DFT results

compound & space group & system & theory & remark & result \\
\hline
intermediate in the gas-phase exchange of ligands between TaHBr₄ and BH₃ to give TaH₂Br₃ and BH₂Br & - & singlet state, old and new bonds both present & ωB97M-V//ωB97X-D3(BJ) & not checked against measurements & enthalpy minus the summed enthalpies of the isolated reactants, all at 298 K -72.5 kJ mol⁻¹ \\
amorphous indium gallium oxide with an atomic In:Ga ratio of 1:2 & - & O atom (bonded to 1 In and 2 Ga; 3.45 Å from the defect) at interstitial H (charge -1; as H on metal; nearest metals Ga at 1.7 Å, In at 1.9 Å, Ga at 3.0 Å, Ga at 3.3 Å and In at 3.3 Å) & HSE06 on r2SCAN geometries & such values missed their lab check; a learned potential made the glass; usually not the lowest form at this charge & ¹⁷O quadrupolar coupling constant C_Q 4.17 MHz \\
a-In–Ga–Zn–O with cation ratio In:Ga:Zn = 1:2:1 & - & H atom (of a hydroxyl; nearest O at 0.972 and 2.10 Å; its O has Ga at 1.96 Å (which has 5 O), Ga at 2.22 Å (5 O), In at 2.29 Å (4 O)) at interstitial H (charge -1; as a hydroxyl; nearest metals Ga at 2.5 Å, Ga at 2.5 Å, Ga at 2.8 Å, In at 2.8 Å and In at 3.0 Å) & HSE06 on r2SCAN geometries & such values missed their lab check, which had only other elements; a learned potential made the glass; it may ionize in a larger cell; metals trap two of the electrons, and in HSE06 such forms are almost never as stable as charge +1; includes a lasting rearrangement of the glass & ²H quadrupole coupling constant C_Q 0.278 MHz; ηQ 0.00 \\
InGaZnO₄ & P2/m, #10 & Mg_Zn–Fᵢ center, ordered cations, spin moment of 2 μB in the +1 charge state and 1 μB in the 0 charge state, with the 0 state in a metastable geometry & HSE06 & the same atoms are lower as another defect; the spin is unsure; from an extrapolated curve; such values missed their lab check & E_rel (q = +1, from the q = 0 geometry) 1.20 eV; dimensionless Huang–Rhys coupling constant S for the defect relaxing in charge state +1 from its charge 0 geometry 43 \\
4H-SiC & - & Mg_Si–Si_C center, quasi-cubic (k) C and Si sites, total magnetic moment 2 μ_B for q = +2 and 1 μ_B for q = +1, metastable configuration for q = +1 & DD-r2SCAN & one charge is never the lowest (negative U); it has rearranged away from the named sites & generalised configuration coordinate offset ΔQ between the +2 and +1 charge states 1.04 amu^½ Å; peak atomic displacement for the +2/+1 charge-state pair 0.09 Å \\
HfZrO4 & Pc & C on O's site, on the O site with 1 Hf + 2 Zr neighbours at a mean 2.11 Å, net spin 1 μB at charge +1 and 0 μB at charge 0, in a metastable form at charge +1 & HISS & one charge is never the lowest (negative U); such barriers missed their lab check, and real ones can be far lower & classical electron capture barrier at charge +1 from the configuration coordinate diagram 0.80 eV; Marcus electron-capture barrier, q = +1 0.60 eV \\
intermediate of the gas-phase ligand exchange Sc(Me-amd)Cp2 + BH3 → ScHCp2 + BH2N(C(CH3)(NCH3))(CH3) & - & singlet, with both the old and the new bonds; Me-amd: N,N'-dimethylacetamidinate & ωB97X-D3(BJ) & - & relative entropy at 298 K and 1 bar (vs. separated reactants) -185.5 J/(mol K); internuclear distance R(Sc–B) of the additional bond between the two reactant fragments 2.61 Å; bond order (Mayer) of the additional Sc···B bonding interaction between the reactants 0.29; Σq_Hirshfeld (atoms of reactant 1) 0.27 e \\
amorphous gallium zinc oxide with an atomic Ga:Zn ratio of 1:2 & - & Zn atom (bonded to 4 O; 3.15 Å from the defect) at interstitial H (charge -1; as H on metal; nearest metals Zn at 1.6 Å, Zn at 1.7 Å, Zn at 2.9 Å, Zn at 3.1 Å and Ga at 3.2 Å) & r²SCAN & not checked against measurements; a learned potential made the glass; usually not the lowest form at this charge; without the cell's charged background, about 0.2 eV higher per unit of positive charge; with the core hole its sign may differ & initial-state Zn 1s core-level binding energy shift relative to the Zn average in the defect-free film 0.03 eV; initial-state Zn 1s core-level binding energy shift relative to the same atom in the defect-free structure 0.06 eV \\
ScF3(100) at its fivefold site & - & reaction Sc* + 3 F* + 2 PEt3(g) → Sc vacancy + ScF3(PEt3)2(g) at a top Sc atom (originally bonded to 5 F), 1.62 nm² cell & r2SCAN+rVV10 & not checked against measurements; includes a rearrangement of the surface; the vacancy's form may be peculiar to r2SCAN+rVV10 & overall reaction energy per atom removed 3.01 eV \\
surface reaction Cu(P(CH₃)₃)(ad) → Cu(ad) + P(CH₃)₃(ad) on Al/Cu-terminated η2-CuAl (001) in the b < c < a axis convention & - & - & RPBE//rev-vdW-DF2 & - & activation energy (Ea) relative to the adsorbed reactant state 0.99 eV \\
transition state of the gas-phase ligand exchange Ni(acac)2 + AlH(CH3)2 → NiH(acac) + Al(acac)(CH3)2 & - & triplet path, step 2 of 2; acac: acetylacetonate & ωB97X-D3(BJ) & - & magnitude of the imaginary wavenumber 70 cm⁻¹; internuclear distance R(Ni–Al) of the additional bond between the two reactant fragments 2.43 Å; bond order (Mayer) of the additional Ni···Al bonding interaction between the reactants 0.34; internuclear distance R(Ni–C) of the additional bond between the two reactant fragments 2.26 Å; bond order (Mayer) of the additional Ni···C bonding interaction between the reactants 0.40; Σq_Hirshfeld (atoms of reactant 1) 0.01 e \\
zinc-blende-type ZnO alloyed with Na and Ga at cation fractions of 16.7% and 16.7%, respectively & - & fully relaxed Zn₃₂Na₈Ga₈O₄₈ supercell, one special quasi-random structure & HSE06 on r2SCAN+rVV10 geometries & this method missed its lab check & computed E_gap (counting any defect levels) 2.28 eV \\
AlI₃(ads) on (Al,Co)-terminated CoAl(110) with CH₂CHCH₂(ads) already present at 3.3 nm⁻² & - & lateral cell area: 0.91 nm² & RPBE//rev-vdW-DF2 & the same calculation in rev-vdW-DF2 missed its lab check on clean surfaces & binding energy to the surface (negative if bound) 0.15 eV \\
Ir & Fm3̄m, #225 & adsorbed atomic H on the (111) surface, H adsorbed at the close-packed B step (triangular microfacet) of unreconstructed stepped (332) with 12.5 Å wide terraces, coordinated to 2 edge Ir, one adsorbate every 8.1 Å along the step & RPBE on rescaled PBEsol geometries & not checked against measurements; a single point with large forces left, so relaxing it would change the energy & relative energy ΔE with respect to the most favorable terrace site -0.08 eV \\
the aqueous cleavage of the Si-H bond of SiH3-H by OH⁻ with N(CH3)4⁺ & - & 3 further explicit waters, etchant at 1 mol/L, its parts already together, associative path & LC-ωPBE-D3(BJ)/SMD//B3LYP-D4 & this method missed its lab check; in ωB97M-V/SMD it lies below a neighboring minimum, so is no barrier from that side & Gibbs free energy change at 25 °C from the isolated reactants to the third transition state (transfer of hydrogen) 36.1 kJ mol⁻¹ \\
VN & Fm3̄m, #225 & under (110)[11̄0] shear, all other stress components relaxed & r²SCAN & in r2SCAN the structure is unstable, or nearly so, even before it's strained; run without spin, though a magnetic state lies lower at the highest stress & change in volume when sheared to 1.4% strain 0.0 %; change in volume when sheared to 3.5% strain 0.2 %; change in volume when sheared to 7% strain 0.8 %; change in volume when sheared to 10.5% strain 1.7 %; change in volume when sheared to 14% strain 3.0 %; change in volume when sheared to 17.5% strain 4.5 % \\
unsupported (0001)-oriented slab of 6 cation layers from the P-3m1 hexagonal polymorph of La₂O₃ & - & indexed on a 3.9 × 3.9 × 6.1 Å cell, 2×2 cell, bare, doped with 1 Hf for La and 1 N for O per 53 Å² cell, dopants in the second cation layer & r2SCAN+rVV10 & not checked against measurements; the k-mesh can miss a band edge & ionization energy of the surface near the dopants 4.76 eV; ionization energy I of the face farther from the dopants 4.62 eV; dopant-side electron affinity 1.57 eV; electron affinity Eea of the film face away from the dopants 1.42 eV; computed E_gap (counting any surface states) 3.20 eV \\
F-43m AlP host with zinc incorporated at 1.56% of the aluminum lattice positions (3.8×10²⁰ cm⁻³) & - & periodically repeated neutral dopants, lattice constants fixed at the undoped r2SCAN values, no SOC & TASK on r2SCAN geometries & not checked against measurements & penetration of the Fermi level into the valence band of the impurity-free host with as many holes in a uniform negative background 0.082 eV \\
dried amorphous SiO2, with strained, exposed Si and 1.4 free OH per nm² & - & surface Si atom (bonded to 4 O, and to O of the adsorbate; 1.5 Å below the adsorbate-free surface's top heavy atom) beside intact adsorbed SiPh(OMe)3, coverage 0.69 per nm² & r2SCAN on r2SCAN+rVV10 geometries & one small patch, and a learned potential made the glass; the surface is metastable, as it has a lower form; at best metastable, as a reacted form is lower & initial-state Bader charge of Si (no core hole) 3.23 e; Bader charge of Si with the core hole (hole charge included) 3.35 e \\
a-In–Ga–Zn–O with cation ratio In:Ga:Zn = 2:1:3 & - & O atom (bonded to 2 In and 2 Zn at 2.00 to 2.26 Å), defect-free quenched configuration #4 & LAK on r2SCAN geometries & such values missed their lab check; a learned potential made the glass & ¹⁷O quadrupolar coupling constant C_Q 2.21 MHz \\
CaF2 & Fm-3m & Y on Ca's site, net spin 1 μB at charge 0 and 0 μB at charge -1, in a metastable form at charge -1 & HISS + one-dimensional multiphonon theory with HSE06 coupling & one charge is never the lowest (negative U); one charge would lose its carrier to a band; such values missed their lab check badly, and real capture can be far faster & direct NMP electron capture cross section, 300 K, charge state 0 6.9e-20 cm² \\
amorphous indium zinc oxide with an atomic In:Zn ratio of 1:5 & - & O atom (bonded to 4 Zn; 3.11 Å from the defect) at interstitial H (charge -1; as a hydroxyl; nearest metals Zn at 2.5 Å, Zn at 2.5 Å, Zn at 2.6 Å, Zn at 2.7 Å and In at 2.9 Å) & LAK on r2SCAN geometries & such values missed their lab check; a learned potential made the glass; it may ionize in a larger cell; metals trap two of the electrons, and in HSE06 such forms are almost never as stable as charge +1; includes a lasting rearrangement of the glass & ¹⁷O quadrupolar coupling constant C_Q 2.67 MHz \\
the aqueous cleavage of the Ge-O bond of Ge(GeH3)(OH)2-OGeH3 (a cluster model of germanium's native oxide) by HF & - & 3 further explicit waters, etchant at 1 mol/L, associative path & ωB97M-V/C-PCM//B3LYP-D4 & this method missed its lab check & reactant-complex free energy at 25 °C, referenced to the free reactants 18.5 kJ mol⁻¹; ΔG_TS1 relative to the sum of the isolated reactants (Ge–F bond making, T = 25 °C) 59.2 kJ mol⁻¹; free energy of intermediate 1 (adduct) at 25 °C with respect to the separated reactants 13.0 kJ mol⁻¹; G(INT2, adduct) − G(separated reactants) at 25 °C 44.8 kJ mol⁻¹; ΔG(separated reactants → adduct IM3) at 25 °C 12.1 kJ mol⁻¹; fourth transition-state free energy with respect to infinitely separated reactants (germanium–oxygen bond cleavage, 25 °C) 15.8 kJ mol⁻¹ \\
the reaction H2* → 2 H* on Si-terminated tetragonal WSi2(112) precovered with 9.6 N per nm² & - & 1.24 nm² cell & rev-vdW-DF2 & this method missed its lab check on clean surfaces' barriers; the surface itself rearranges; the layer has a lower arrangement that the search missed; counts from the reactant's rearranged layer; the top may be too high, as its layer is in a higher form than the reactant's; may include a further rebuilding of the surface & reverse activation barrier from the separately adsorbed products 3.94 eV \\